Computed values

At the r2SCAN level, barium aluminum niobate (Ba2AlNbO6) [Fm-3m, #225] shows a r2SCAN electronic dielectric constant of 4.53.
At the r2SCAN level, BCuS2 [I-42d, #122] shows a lattice contribution to the thermal conductivity at room temperature, maximized over direction (Boltzmann equation, r2SCAN functional) of 12.80 W/mK.
According to r2SCAN, the (10-10) face of lanthanum metaborate (LaB3O6) [P6_3, #173] has an E_vac − E_VBM of 7.15 eV.
At the G0W0 from r2SCAN level, Ge3NV5 [P6_3/mcm, #193] (start: r²SCAN) shows a G0W0 electron lifetime at 2 eV of 3.2 fs, an inelastic mean free path of electrons at 2 eV from one-shot GW of 0.3 nm, a G0W0 quasiparticle lifetime of holes 2 eV below the Fermi level of 4.5 fs, a G0W0 hole inelastic mean free path at 2 eV of 0.7 nm and an inelastic mean free path of electrons at 5 eV from one-shot GW of 0.3 nm.